DFT results

r²SCAN predicts that Hf₂MoPd in Cmmm, #65 has a computed band-gap energy of 0.00 eV.
evGW0@r2SCAN predicts that AgCNSe in Pnnm, #58 has a computed band-gap energy of 3.47 eV.
HSE gives GaBNP in Pmc2₁, #26 (-3.6% strain along the [100] axis, no transverse cell relaxation) a computed band-gap energy of 1.25 eV.
GFN1-xTB (tight binding) gives open-framework Si (Si24) in Cmcm, #63 (strained +2.25% in shear between [010] and [001]) a computed band-gap energy of 0.46 eV. Measurements on unstrained Si (open-framework Si24, Cmcm) find a band gap of 1.3 eV (quasidirect).
DD-RSH-CAM predicts that Ba₂LaAsO₆ in Fm-3m, #225 has a computed band-gap energy of 7.08 eV.
DSH predicts that Ga₅Al₃P₈ in P3m1, #156 has a computed band-gap energy of 2.46 eV.
HSE12s gives CaAlSb in I4/mmm a computed band-gap energy of 0.00 eV.
HSE predicts that LaRu₂SiAs in I4mm, #107 has a computed band-gap energy of 0.00 eV.
GGA-PBEsol gives Ti₃Cr₂ in R-3m, #166 (fixed Ti₃Mo₂ cell) a computed band-gap energy of 0.00 eV.
r²SCAN predicts that Ge₆SSe₄Te in P3m1, #156 (remark: doubtful: it relaxed to a cell whose proportions differ from the given one's by over 8%) has a computed band-gap energy of 0.31 eV.
DD-r2SCANH predicts that KNbO₃ in R-3, #148 has a computed band-gap energy of 6.85 eV.
HSE predicts that Ga₇Sb₅As₂ in R3m, #160 (at 1 gigapascals) has a computed band-gap energy of 0.25 eV.
HSE gives Pt₄Hg in R-3m, #166 a computed band-gap energy of 0.00 eV.
HSE predicts that FrCs₂I₃Br₆ in C2/m, #12 (fixed FrCs₂I₃Cl₆ cell) has a computed band-gap energy of 2.74 eV.
WC gives MnRuNiAl in F-43m, #216 a computed band-gap energy of 0.00 eV.
HISS predicts that Ba2SnTe3 in C2/m has a computed band-gap energy of 2.09 eV.
r²SCAN gives BaSrIn₄O₈ in Pm, #6 a computed band-gap energy of 2.65 eV.
evGW0@r2SCAN predicts that Cs₃In₂I₅ in C2/m, #12 has a computed band-gap energy of 3.78 eV.
rVV10 gives VSeBr in P21/m a computed band-gap energy of 0.34 eV.
TM gives K2NiF4-type Ba₂SnO₄ (+1.6% (001) biaxial strain) a computed band-gap energy of 2.77 eV.
HSE predicts that Cs₃K₃BrCl₂I₃ in Cm, #8 has a computed band-gap energy of 4.82 eV.
LAK predicts that Al4BP4Sb in R3m (at 3 GPa) has a computed band-gap energy of 0.00 eV.
GGA-PBEsol predicts that SrLi2GeS2Se2 in C2 has a computed band-gap energy of 1.44 eV.
HSEsol predicts that CaZrN2 in R-3m has a computed band-gap energy of 1.33 eV.